Simulation summary

Crystal; Case; Functional; Remark; Result
reaction SiH2I2* → SiH2I* + I* on Si-terminated IrSi(011) (axes b < a < c) precovered with 2.5 CH2CHCH2 per nm²; surface cell area 1.57 nm²; r2SCAN+rVV10//rev-vdW-DF2; "the same calculation in rev-vdW-DF2 missed its lab check on clean surfaces' barriers; any barrier to entering the layer is left out; the saddle is mainly another motion than the bond's breaking"; transition-state level on the energy profile, with the gas-phase reactant as zero 0.36 eV
a single Sn adatom on bare NiSi(010), in the setting Pnma, whose b is the shortest axis; -; transition-state theory on r2SCAN+rVV10; "this method missed its lab check on barriers; probably depends on the cell's size; the thin slab distorts; the surface is metastable, as it has a lower form"; "surface-diffusion hop rate per path, second-lowest-barrier direction, 25 °C 0.034 s⁻¹; surface-diffusion hop rate per path, second-lowest-barrier direction, 100 °C 21 s⁻¹; surface-diffusion hop rate per path, second-lowest-barrier direction, 250 °C 31000 s⁻¹; surface-diffusion hop rate per path, second-lowest-barrier direction, 400 °C 1.8e+06 s⁻¹"
reaction Co(EtCp)2* → Co(EtCp)* + (EtCp)* on Si-terminated CoSi2(111) precovered with 6.1 Co per nm²; surface cell area 1.49 nm²; optB88-vdW//rev-vdW-DF2; "the same calculation in rev-vdW-DF2 missed its lab check on clean surfaces' barriers; the path may rise further; only an estimate, as no saddle converged"; "activation barrier relative to the adsorbed reactant 1.33 eV; transition-state level on the energy profile, with the gas-phase reactant as zero -0.76 eV"
α-cristobalite SiO2(101) with 4.9 single silanols per nm²; band of the umbrella of CH3 bonded to N (6 modes per cell) at the reacting site after the step Ge-O-H* + Hf(NMe2)4 → Ge-O-Hf(NMe2)3* + HNMe2 (earlier: GeCl4 binds at O-H and loses Cl as HCl, then H2O replaces the grafted group's Cl with OH, releasing HCl (three times)), 1.6 nm² cell; r2SCAN+rVV10; "such values missed their lab check in r2SCAN+rVV10; the product may have lower forms"; "harmonic band position averaged over modes with intensities as weights 1448 cm-1; harmonic wavenumber ν̃ of the deuterated analogue (D instead of H) 1099 cm-1"